Calculated properties

| formula | symmetry | system | method | Bader charge of the Te atom in charge state 0 [e] |
|---|---|---|---|---|
| Zn4SeS3 | P-43m | Te-for-Se substitution, an ordered alloy | r2SCAN | -0.61 |
| galena (lead sulfide) | Fm-3m | Te-for-S substitution | r2SCAN+rVV10 | -0.76 |